DFT results

* HgSc4As4Se (space group R3m), +3% uniaxial strain along [11-20]: hybrid DFT (HSE06) c lattice constant 52.06 Å, theoretical density 4.400 g/cm³, ⟨dNN⟩ 2.613 Å, shortest Se–neighbor distance in the first coordination shell 2.571 Å, distance from Se to its farthest first-shell neighbor 2.766 Å, average transverse strain -1.345 %
* Ta3CuZn2 (space group P4/mmm): hybrid DFT (HSE06) lowest zone-center optical phonon frequency (negative if imaginary) 77.82 1/cm
* scandium orthoniobate (ScNbO4) (space group C2/m): DFT (PBEsol) atomic volume 14 Å³ per atom
* InSeH (space group P1): rVV10 atomic volume 25 Å³ per atom
* La2SnSe4 (space group C2/m): DFT (r2SCAN) (remark: doubtful) electron band mass 0.57 m₀
* BaBi2Al2O7 (space group R32): DFT (r2SCAN) formation enthalpy -2.4 eV atom⁻¹
* ScIrGa2 (space group Cmcm): hybrid DFT (HSE06) B0 126 GPa
* Ba2SrNa (space group Pmmm): hybrid DFT (HSE06) (remark: doubtful: it relaxed to a cell whose proportions differ from the given one's by over 8%) average DOS within approximately ±0.2 eV of the Fermi level 0.816 states/eV per atom, mean Fermi velocity ⟨vF⟩ 4.100 10⁵ m/s
* Ca2SbI (space group R-3m): DFT (r2SCAN) electron band mass 0.41 m₀
* TaRhCoZn (space group I-4m2), at 20 GPa: DFT (PBEsol) atomic volume 12 Å³ per atom
* ScAlN2 (space group P4/nmm): PET-OMAD-S (machine-learned potential) single-crystal elastic constant C44 196.7 GPa, isotropic Poisson ratio (VRH) 0.182, polycrystalline P-wave velocity 10.29 km s⁻¹, S-wave velocity of the polycrystalline material 6.413 km s⁻¹, elastic Debye temperature θD 981.2 K
* TaMo3 (space group Immm): HSE12s average DOS within approximately ±0.4 eV of the Fermi level 0.415 states/eV per atom
* WMoPt2 (space group P4/mmm): SOGGA atomic volume 15 Å³ per atom
* GeSiC2 (space group P-4m2), +1% biaxial strain in the (001) plane: DFT (r2SCAN) a-axis length 3.188 Å, c lattice constant 4.427 Å, theoretical density 4.604 g/cm³, ⟨dNN⟩ 1.923 Å, shortest Ge–neighbor distance in the first coordination shell 1.977 Å, distance from Ge to its farthest first-shell neighbor 1.977 Å
* Y2ScInN4 (space group P4/mmm), +3% biaxial strain in the (001) plane: DFT (r2SCAN) E_strained − E_unstrained 24.57 meV atom⁻¹, average in-plane normal stress (+ tensile, − compressive) 9.024 GPa
* Sc3Ni2Zn (space group P4/mmm): SevenNet-l3i5 (machine-learned potential) formation enthalpy -0.5 eV atom⁻¹